Calculated properties

Crystal & Symmetry & Case & Theory & Remark & Result \\
\hline
Al$_{2}$O$_{3}$ on arsenic-terminated (001) In$_{0.5}$Ga$_{0.5}$As & - & As atom (bonded to 1 H at 1.53 Å, 2 Ga at 2.49 to 2.50 Å and 1 In at 2.66 Å; bonded to the added H; 9.7 Å into the In0.5Ga0.5As from the other interface) at interstitial H (charge +1; 9.0 Å into the In0.5Ga0.5As from the interface) in a stack & PBEsol ΔSCF on HSE06 geometries & atoms' shifts narrowly missed their lab check; one small model of the interface; the alloy is an ordered stand-in & As 3d binding energy shift with respect to the same atom without the defect 0.72 eV; As 3d initial-state shift referenced to the same atom without the defect 0.61 eV; As 3d chemical shift due to final-state effects, relative to the same atom in the defect-free system 0.11 eV \\
H-covered Ru(0001) (θ = 1 ML, fcc sites) & - & Al atom (in a molecule with no bond to the surface; bonded to O and 2 C) of intact adsorbed AlMe2(OiPr), coverage 0.99 per nm² & r2SCAN on r2SCAN+rVV10 geometries & at best metastable, as a reacted form is lower & initial-state Bader charge of Al (no core hole) 2.29 e \\
clean β-Mo$_{2}$N(001) & - & ordered monolayer of the thiol C8H18S (R-SH → RS* + ½ H2, R = octyl), 3.69 molecules per nm², 2 per cell & r2SCAN+rVV10 on rev-vdW-DF2 geometries & not checked against measurements; r2SCAN+rVV10's magnetism here may be an artefact & work function of the bare surface 3.80 eV \\
La$_{2}$O$_{3}$(0001) (hexagonal, hydroxylated, 10.0 OH/nm²) & - & surface O atom (bonded to 3 La, and to Al of the adsorbate; 0.7 Å below the adsorbate-free surface's top heavy atom) beside the adsorbed product of the step O-H* + AlMe2(OiPr) → O-AlMe(OiPr)* + CH4, coverage 0.83 per nm² & r2SCAN ΔSCF on r2SCAN+rVV10 geometries & its lab check passed, but had no case like this; one of several forms of this termination; the surface is metastable, as it has a lower form; the substrate's O line converged slowly; the product may have lower forms & initial-state contribution to the O 1s core-level shift relative to the substrate peak 0.13 eV \\
a bilayer of GaSe-type GaInSe2 (Se-Ga-In-Se from the bottom) on GaSe-type GaInSe2 (Se-In-Ga-Se from the bottom) in AbbA BaaB stacking & - & sites lettered from the bottom, anions in capitals & LDA & not checked against measurements & interlayer separation measured between the facing planes of atoms 3.078 angstrom; in-plane rigid-layer mode frequency 12.9 1/cm; interlayer breathing mode frequency in the rigid-layer approximation 25.2 1/cm \\
α-cristobalite SiO$_{2}$ (101) with silanol number α$_{OH}$ = 4.9 nm⁻² (single silanols) & - & Si atom (in a molecule with no bond to the surface; bonded to 2 H and 2 N) of intact adsorbed SiH2(NMe2)2, coverage 0.61 per nm² & PBEsol ΔSCF on r2SCAN+rVV10 geometries & its lab check passed, but had no case like this & binding energy E$_{b}$ of the silicon 2p3/2 level with respect to the vacuum level of the surface without adsorbates (calibrated to one measured line) 106.74 eV; Si 2p3/2 binding energy shift relative to the substrate peak -1.66 eV \\
reaction Co(iPr-dad)2(g) + 2 SiH3Cl(g) → CoSi2(s) + 2 iPr-dad(g) + 2 H2(g) + 2 HCl(g) & - & iPr-dad: 1,4-diisopropyl-1,4-diazabutadiene & ωB97M(2) with measured sublimation enthalpies and rev-vdW-DF2's formation energy of the solid & the same calculation in ωB97M-V missed its lab check & enthalpy change of the reaction at 298 K 0.35 eV \\
hexagonal ZnO & P6$_{3}$mc, no. 186 & wurtzite structure, in compression along [10-10], other stresses relaxed & r2SCAN & on a k-mesh that may miss the band edges & computed band gap at 0% compressive strain 1.23 eV; computed band gap at 0.8% compressive strain 1.22 eV; computed band gap at 2% compressive strain 1.20 eV; computed band gap at 4% compressive strain 1.17 eV; computed band gap at 6% compressive strain 1.15 eV; computed band gap at 8% compressive strain 1.15 eV \\
amorphous In-Ga oxide (In:Ga = 1:1) & - & O atom (bonded to 3 In; 3.98 Å from the defect) at interstitial H (charge +1; as a hydroxyl; nearest metals Ga at 2.4 Å, In at 2.6 Å, In at 2.6 Å, In at 2.7 Å and In at 2.9 Å) & HSE06 on r2SCAN geometries & such values missed their lab check; a learned potential made the glass & C_Q(¹⁷O) 6.19 MHz \\
zinc-blende InP & F-43m & interstitial Cr, in the growth that favours it most, with chemical potentials relative to the elements of -0.47 eV for Cr & r2SCAN+rVV10 with HSE06 band edges & a lower state may be missing; the defect may not keep this charge in a larger cell; an unsure finite-size correction; not checked against measurements & defect formation energy ΔH$_{D}$,q (q = +3, E$_{F}$ = E$_{V}$) 1.02 eV \\
Hf$_{0.5}$Zr$_{0.5}$O$_{2}$ in the tetragonal P42/nmc structure with Sr replacing 3.12% of the cations, charge-balanced by vacancies on 1.56% of the O sites & - & clamped to the polar phase's (001) plane at +1% biaxial strain, in its own lowest orientation, one quasi-random Zr16Hf15SrO63 cell & LDA & the same calculation in r2SCAN+rVV10 missed its lab check; the tetragonal cell is distorted, and is tetragonal only on average & film energy relative to the polar orthorhombic phase (Pca2_1) film 31.7 meV per formula unit \\
amorphous mixed oxide of indium, gallium and zinc in the atomic proportions 3:2:1 & - & O atom (bonded to 2 In, 1 Ga and 1 Zn; 2.83 Å from the defect) at interstitial H (charge -1; as a hydroxyl; nearest metals In at 2.6 Å, Zn at 2.6 Å, In at 2.7 Å, Ga at 2.8 Å and Ga at 3.0 Å) & LAK on r2SCAN geometries & such values missed their lab check; a learned potential made the glass; it may ionize in a larger cell; metals trap two of the electrons, and in HSE06 such forms are almost never as stable as charge +1 & C_Q(¹⁷O) -2.19 MHz \\
diamond cubic Si & Fd-3m & Al on Si's site next to Se on Si's site, net spin 0 μB at charge +1 and 1 μB at charge 0 & HISS & such barriers missed their lab check, and real ones can be far lower & Marcus activation energy for electron capture by the defect in charge state +1 0.14 eV \\
gaseous ClO3F & - & name: fluorotrioxochlorine & binary-encounter-Bethe (BEB) theory on G0W0 levels//ωB97X-D3(BJ) & not checked against measurements & energy of the electron-impact ionisation cross-section maximum 108 eV \\
β-Si3N4(0001) with 6.0 NH2 and 6.0 NH per nm² & - & C atom (in C8H20N3W; bonded to 3 H and C; one of 6 alike) of the adsorbed product of the step N-W(NtBu)2(NMe2)* + NH3 → N-W(NtBu)2(NH2)* + HNMe2 (earlier: W(NtBu)2(NMe2)2 binds at N-H and loses NMe2 as HNMe2), coverage 0.67 per nm² & r2SCAN ΔSCF on r2SCAN+rVV10 geometries & not checked against measurements; the product may have lower forms & core-level C 1s binding-energy shift (relative to C bonded to 3 H and C in gaseous W(NtBu)2(NMe2)2) -0.92 eV; initial-state part of the C 1s shift (relative to C bonded to 3 H and C in gaseous W(NtBu)2(NMe2)2) -0.14 eV; final-state (screening) part of the C 1s shift (relative to C bonded to 3 H and C in gaseous W(NtBu)2(NMe2)2) -0.78 eV \\
bare tetragonal W2N(001), of the β-Mo2N type & - & ordered monolayer of the amine C12H27N (R-NH2 → RNH2*, R = dodecyl), 3.64 molecules per nm², 2 per cell & optB88-vdW on rev-vdW-DF2 geometries & not checked against measurements; noisy by about 0.05 eV & work function of the bare surface 4.24 eV \\
cubic RuSi & Pm$\bar{3}$m, no. 221 & vanadium substitutional on silicon & r2SCAN & not checked against measurements; the lone guest isn't fully relaxed & solution energy of V relative to bulk V and bulk Si 0.28 eV \\
adsorbate-free Co(0001) & - & surface Co atom (bonded to 9 Co, and to C of the adsorbate; 0.1 Å above the adsorbate-free surface's top heavy atom; one of 2 alike) beside the adsorbed product of the step OMe* → O* + CH3* (earlier: OMe is adsorbed alone), coverage 1.19 per nm² & r2SCAN+rVV10 & the product may have lower forms & lower end of the Co–Co bond-length range 2.41 angstrom; longest Co-Co bond distance 2.50 angstrom; interatomic distance of the Co-C bond (substrate to adsorbate) 2.14 angstrom \\
theta-Al$_{2}$O$_{3}$ & - & lanthanum hopping between interstitial positions, path: the lowest for long-range travel along one line, charge +3 & r2SCAN & not checked against measurements & migration energy 1.68 eV \\
GaN & - & calcium substitutional on gallium (Ca$_{\mathrm{Ga}}$), charge +1, spin 1, about Cs symmetry, nucleus: Ca with 4 N at 2.19 to 2.26 Å, part of the defect, 2.26 Å from the atom with the most spin & PBEsol on HSE06 geometries & the sign means little, as η is near 1 & ⁴³Ca nuclear quadrupole coupling constant -1.95 MHz \\
amorphous In-Zn oxide (In:Zn = 2:1) & - & O atom (bonded to 2 In and 2 Zn; to 3 In and 2 Zn without the defect; 3.00 Å from the defect) at an O vacancy holding one H (charge -1; as H on metal; the missing O was bonded to 3 In; nearest metals In at 1.7 Å, In at 2.3 Å, In at 2.5 Å, In at 3.0 Å and In at 3.0 Å) & r2SCAN & not checked against measurements; a learned potential made the glass; the structure isn't a minimum in HSE06; it may ionize in a larger cell; metals trap two of the electrons, and in HSE06 such forms are almost never as stable as charge +1; without the cell's charged background, about 0.2 eV higher per unit of positive charge; with the core hole its sign may differ & initial-state oxygen 1s core-electron binding energy minus its mean value in the film without defects -0.12 eV; initial-state chemical shift of the O 1s XPS binding energy from the same atom's defect-free value -0.34 eV \\
isolated slab of 6 cation layers cleaved from bulk rutile TiO$_{2}$ (P42/mnm) along the (110) plane & - & 2×1 cell, bare, doped with 1 Ge for Ti per 38 Å² cell, dopants in the outermost cation layer & one-shot HSE06 on r2SCAN+rVV10 orbitals and geometries & not checked against measurements; one-shot gaps come out too wide in this compound; the k-mesh can miss a band edge & EA (surface nearest the dopants) 4.66 eV; EA (far face) 4.64 eV; computed E$_{g}$ (counting any surface states) 3.67 eV \\
V_N–2H complex near the interface of Si$_{3}$N$_{4}$ on the polar GaN faces & - & 5.1 Å into the amorphous Si3N4 from interface 1, the Ga face, (0001), of GaN against Si3N4 & HSE06 & one site in one model; the passivant doesn't stay bonded at the defect & total spin magnetisation in charge state +1 0.00 μB \\
AlN(10$\bar{1}$0) with one OH adsorbed at each top-layer Al site and one H at each top-layer N site & - & adsorbed product of the step O-H* + Si2Cl6 → O-Si(SiCl3)Cl2* + HCl (SiCl3 = trichlorosilyl), coverage 1.08 per nm² & r2SCAN on r2SCAN+rVV10 geometries & the surface is metastable, as it has a lower form; the product may have lower forms & adsorption-induced vacuum level shift ΔE$_{vac}$ (relative to the surface without adsorbate) 0.54 eV \\
a-InZnO (In:Zn = 5:1) & - & O atom (bonded to 2 In and 2 Zn; 2.67 Å from the defect) at an O vacancy (charge +2; the missing O was bonded to 2 In and 2 Zn; nearest metals Zn at 2.3 Å, In at 2.4 Å, In at 2.4 Å, Zn at 2.7 Å and In at 3.8 Å) & LAK on r2SCAN geometries & such values missed their lab check; a learned potential made the glass; the sign means little, as η is near 1 & C_Q(¹⁷O) 1.42 MHz \\
a-Si$_{2}$N$_{2}$O with coverages of 1.7 nm⁻² for NH$_{2}$, 3.4 nm⁻² for OH and 3.4 nm⁻² for NH & - & etch step (*N)(*O)2SiF + HF(g) + NH3(g) → (*N)(*O)SiF2 + *OH + NH3(g) (HF breaking the Si-O back bond, with NH3 as the proton's relay), at the Si that starts bonded to F at 1.59, O at 1.62, O at 1.62 and N at 1.70 Å, whose 1.62 Å bond breaks, 1.18 nm² cell & rev-vdW-DF2//r2SCAN+rVV10 & r2SCAN+rVV10 missed its lab check on barriers; a higher saddle may lie on the way; a proton is already shared or passed in the adsorbed state; its edge-sharing tetrahedra may be unusually reactive; one patch of a glass that a learned potential made; one site of one small amorphous model; the saddle covers only a later part of the step; the surface is metastable, as it has a lower form & E$_{a}$ (from the adsorbed state) 0.76 eV; ΔE$_{overall}$ (maximum of later-state minus earlier-state energy, incl. desorption) 1.28 eV \\
polar Pca2₁ phase of Hf$_{0.5}$Zr$_{0.5}$O$_{2}$ with 6.25 cat.% Mg and compensating vacancies on 3.12% of O sites & - & (111) film at +2% biaxial strain, one quasi-random Hf15Zr15Mg2O62 cell, uniform polarization reversal with oxygen crossing the cation planes, through Pbcm & r2SCAN+rVV10 & not checked against measurements & barrier height for polarization switching 177.2 meV per formula unit; end-point energy difference of the switching path (final minus initial) at fixed dopant arrangement 25.8 meV per formula unit; spontaneous polarization P$_{s}$ (half the switched charge along c) 72.3 μC/cm²; projection of the spontaneous electric polarisation onto the film normal 41.1 μC/cm² \\
monoclinic HfO$_{2}$ & P2$_{1}$/c, no. 14 & scandium substitutional on hafnium (Sc$_{\mathrm{Hf}}$), charge +1, spin 1, about C1 symmetry, nucleus: O with 1 Sc at 2.16 Å and 2 Hf at 2.16 to 2.23 Å, with the most spin & DD-PBE0 on HSE06 geometries & a lower, rearranged state exists & isotropic part of the ¹⁷O hyperfine tensor -21.1 MHz; A$_{dip}$(¹⁷O) (A∥ = A$_{iso}$ + 2A_dip) -59.9 MHz; C$_{Q}$(¹⁷O) -14.2 MHz; ∫(ρ↑ − ρ↓) dV over the atom's Voronoi cell 0.805 electrons \\
amorphous In-Ga-Zn oxide (In:Ga:Zn = 1:1:2) & - & Zn atom (bonded to 4 O; 3.81 Å from the defect) at an O vacancy (charge +2; the missing O was bonded to 1 Ga and 3 Zn; nearest metals Zn at 1.7 Å, Zn at 2.4 Å, Ga at 2.4 Å, Zn at 3.0 Å and Ga at 3.3 Å) & r2SCAN & not checked against measurements; a learned potential made the glass; includes a lasting rearrangement of the glass; without the cell's charged background, about 0.2 eV higher per unit of positive charge; with the core hole its sign may differ & initial-state zinc 1s core-electron binding energy minus its mean value in the film without defects 0.10 eV; initial-state chemical shift of the Zn 1s XPS binding energy from the same atom's defect-free value -0.42 eV \\
C$_{6}$H$_{6}$* → CHCHCHCHCHCH* on Rh(100) & - & - & rev-vdW-DF2 & - & stretched C–C distance of the dissociating bond in the transition state 2.13 angstrom; magnitude of the imaginary frequency at the transition state in the rigid-slab approximation 367 1/cm; net Bader charge on the adsorbate in the activated complex -0.35 e; zero-point energy correction to the forward activation energy -0.09 eV \\
reaction HfCp2* + H* → Hf(Cp)* + CpH* on Si-terminated HfSi(210) (axes b < c < a) & - & - & rev-vdW-DF2 & this method puts whole depositions too far uphill & reaction energy with each species adsorbed separately 0.38 eV \\
c-In$_{2}$O$_{3}$ & - & zinc–zinc complex (Zn$_{\mathrm{In}}$–Zn$_{\mathrm{In}}$), charge 0, on the In site with 6 O at 2.13 to 2.23 Å, atom: Zn with 6 O at 2.02 to 2.33 Å, part of the defect & HSE06 ΔSCF on r2SCAN geometries & such values missed their lab check, which had only other elements & Zn 2p BE shift referenced to the zinc-on-indium defect with charge -1 0.53 eV \\